First-principles data

formula  symmetry  case  functional  remark  result  measured
intermetallic Na2PtIn  P63/mmc, #194  -  r²SCAN, for the best-conducting or the mean polarisation  -  energy of the lowest plasmon for the best-conducting or the mean polarisation 6.89 eV  -
intermetallic YInAl  P63/mmc, #194  (10-14)-oriented surface  DFT (r2SCAN)  -  work function 3.77 eV  -
calcium aluminum nitride (CaAlN)  P4/nmm, #129  -  DFT (r2SCAN)  -  density 2.81 g/cm³; energy above competing phases 164 meV/atom; cohesive energy 4.43 eV/atom; states at Fermi level 0.13 per eV per atom  -
ZnBeSiTe4  I-4, #82  (100)-oriented surface  DFT (r2SCAN)  -  surface energy 0.33 J/m²  -
Bi2PTe3Br3  P31m, #157  -  HSE06 with spin-orbit coupling  -  share of Rashba's pattern in the valence edge's spins in HSE06 100 %  -
Ta3SeS8  P21/m, #11  (101)-oriented surface  r²SCAN+rVV10  -  work function 5.11 eV  -
AlSbO3  R-3, #148  -  hybrid DFT (HSE06)  -  calculated least direct gap 4.94 eV; calculated band gap with spin-orbit coupling 4.12 eV  -
Hf2As3  P4/nmm  -  r²SCAN+rVV10  -  energy of formation -0.95 eV per atom  -
lithium copper titanium oxide (LiCu3Ti2O6)  C2/m, #12  -  r²SCAN+U  -  volume 11.1 Å³ per atom  -
TiMoSi4  F222  -  DFT (PBEsol)  -  phonon-limited resistivity at 300 K along the best direction 21.64 μΩ cm; ratio of the highest to the lowest resistivity by direction 1.22; phonon-limited resistivity at 77 K by Ziman's formula 1.86 μΩ cm; rise of the phonon-limited resistivity with temperature at 300 K 0.416 % per K; Drude lifetime of the electrons at 300 K 18.2 fs; plasma energy in PBEsol 3.34 eV  -
Ta2SiTe4  P-1, #2  temperature: 300  r²SCAN+rVV10  -  lattice thermal conductivity along c at 300 K by the Boltzmann equation in r2SCAN 18.39 W/(m K)  -
magnesium aluminum fluoride (MgAlF5)  C2/c, #15  -  DFT (r2SCAN)  -  electronic permittivity 1.92; lowest optical vibration at Γ 60 cm⁻¹; highest vibration at Γ, with the longitudinal shift 846 cm⁻¹  -
ferroelectric perovskite CdTiO3  Pna21, #33  -  r²SCANh, of the electrons alone, at long wavelengths  -  birefringence 0.045; refractive index 2.383  -
CdZnO2  Pmc21  (120) surface  DFT (r2SCAN)  -  ionization potential 5.55 eV  -
Cr4Ti5GeO18  P-1, #2  -  r²SCAN+U, with HSE06's ε∞  -  highest vibration at Γ, with the longitudinal shift 870 cm⁻¹; static birefringence 1.84  -
copper palladium platinum oxide (CuPdPt2O4)  P2/m, #10  -  r²SCAN+U  -  calculated band gap 0.00 eV  -
cesium iridium tantalum oxide (CsIrTaO6)  Imma, #74  (101)-oriented surface  DFT (r2SCAN)  may be polar  surface energy 0.88 J/m²  -
CdTe2  Pa-3  (100) surface  r²SCAN+rVV10  -  ionization potential 4.84 eV  -
LiSc7B8O4  P-3m1  -  DFT (r2SCAN)  -  shear modulus 137 GPa; Young's modulus 324 GPa  -
ZnSi5As2  P-4m2, #115  temperature: 300  DFT (r2SCAN)  -  lattice thermal conductivity in its best direction at 300 K by the Boltzmann equation in r2SCAN 30.75 W/(m K); mean lattice thermal conductivity with one isotope of each element at 300 K by the Boltzmann equation in r2SCAN 26.41 W/(m K); share of the heat-carrying phonons' scattering that is by four-phonon collisions at 300 K by the Boltzmann equation in r2SCAN 7.3 %; free path beyond which half of the heat is carried at 300 K by the Boltzmann equation in r2SCAN 171.5 nm; lattice thermal conductivity along a at 300 K by the Boltzmann equation in r2SCAN 30.75 W/(m K); lattice thermal conductivity along b at 300 K by the Boltzmann equation in r2SCAN 30.75 W/(m K)  -
lithium molybdenum nitride (Li3Mo2N4)  R-3m, #166  -  DFT (r2SCAN)  -  volume 9.1 Å³ per atom  -
titanium boride (TiB4)  Immm, #71  -  r²SCAN, from the optical spectrum  -  plasma energy of the free electrons 4.28 eV  -
Be4Te3Se  P-43m, #215  -  DFT (r2SCAN)  -  energy of formation -0.55 eV per atom  -
NiPd4O5  Ama2  -  r²SCAN+U  -  energy above competing phases 28 meV/atom  -
AsTe3  R-3m, #166  -  r²SCAN+rVV10  -  width of the hyperbolic range of photon energy 0.00 eV; chroma C* 1; lightness L* 98; redness a* 0.00; yellowness b* 1; least plasma energy over polarisations 10.36 eV  -
NaAg5Si3O9  P212121, #19  -  DFT (r2SCAN)  -  net moment 0.00 μB per atom  -
titanium nickel hydride (TiNi4H)  Cmmm, #65  -  DFT (r2SCAN)  -  energy of formation -0.29 eV per atom  -
indium sulfide (In4S3)  C2/m, #12  -  DFT (r2SCAN)  -  bulk modulus 10 GPa  -
Ti2VMoC4  P63/mmc  (20-21) surface  DFT (r2SCAN)  -  surface energy 2.66 J/m²  -
calcium scandium carbide (CaScC)  R3m, #160  spin-orbit: if heavy  DFT (r2SCAN)  -  resistivity at 300 K of a square wire 8 nm wide in r2SCAN, with any correction for spin-orbit coupling 40.5 μΩ cm  -
TlBa6Zr6TaO21  R-3  (12-32) surface  DFT (r2SCAN)  -  surface energy 1.35 J/m²  -
L12 MnPd3  -  -  DFT (r2SCAN)  the magnetic order is undecided  largest atomic moment 4.18 μB; magnetisation 0.00 T; size of the spin polarisation at Fermi level 0.00 %; lead of parallel spins over the best other order -4 meV per magnetic atom  MnPd3 (long-period Cu3Au-type superlattice, I4/mmm): ordered moment 4.1 μB (powder, for Mn, neutron diffraction)